Simulation summary

With LDA on r2SCAN geometries, we obtain for the (11-20) prismatic stacking fault in hexagonal InAs (P63mc) (fault vector 1/2[1-101]) (remark: not checked against measurements) a fault energy per unit area of 345 mJ/m².

With ωB97X-D3(BJ), we obtain for gaseous SnMe(OMe)3⁻ (doublet, anion of: trimethoxo(methyl)tin) a ZPE of 4.292 eV.

With DD-r2SCAN, we obtain for Cl on the O site (ClO) in bixbyite Y2O3 (ground-state structure at each charge state q) (remark: not checked against measurements) a relaxation volume for q = -1, EF at the VBM of 16.6 Å³ and a relaxation volume for q = -1, EF at the CBM of 11.9 Å³.

With rev-vdW-DF2//r2SCAN+rVV10, we obtain for the reaction O-SiH(NMe2)2* + OH → O-Si(NMe2)2* + H2O (hydrogen abstraction by a radical; following O-H* + SiH(NMe2)3 → O-SiH(NMe2)2* + HNMe2; the grafted Si is bonded to one O of the surface) on α-cristobalite SiO2(101) with 4.9 single silanols per nm² (1.63 nm² cell) (remark: not checked against measurements; no saddle was found) an overall Ea (max. rise from any state to a later state, incl. desorption) of 0.23 eV.

With B2GP-PLYP-D3(BJ)//ωB97X-D3(BJ), we obtain for the gas-phase dissociation GaMe3(CO) → GaMe2(CO) + CH3 (remark: not checked against measurements) a bond dissociation energy at 0 K of 2.95 eV.

With DFT-r2SCAN, we obtain for P on Hf's site in monoclinic HfO2 (P21/c) (net spin 0 μB at charge +1 and 1 μB at charge 0, in a metastable form at charge 0) (remark: one charge is never the lowest (negative U); the host also self-traps holes; such values missed their lab check) a FWHM at 0 K of the luminescence from hole capture by a centre of charge 0 of 0.52 eV.

With r2SCAN+rVV10, we obtain for the etch step *WCl + *Cl → WCl2(g) (the W is an adatom, and takes Cl from the terrace) on W(110) with 0.9 Cl per nm² on its terrace (1.13 nm² cell) a ZPE(TS) − ZPE(IS) of -0.01 eV.

With r2SCAN+rVV10//rev-vdW-DF2, we obtain for Ru(acetylacetonato)3 on (0001)-oriented Ru with predeposited H at an areal density of 5.0 atoms/nm² (1.59 nm² cell, acac: acetylacetonate) (remark: the same calculation in rev-vdW-DF2 missed its lab check on clean surfaces; the search may have missed a lower arrangement of the layer) a surface binding energy of the adsorbate, Eb (negative if bound) of -3.55 eV and a ΔΔE_ads vs. clean surface (positive = weaker binding) of 0.24 eV.